Computed values

| Crystal | Functional | Ruthenium–oxygen bond length in the adsorbate [Å] |
|---|---|---|
| Ru(CH3C(O)CHC(CH2)O) adspecies on (10-11)-oriented Ru | rev-vdW-DF2 | 1.97 |